Ga2InYN4 (space group I-4, No. 82); PET-OMat-S+D3(BJ) (machine-learned potential); volume 14 Å3/atom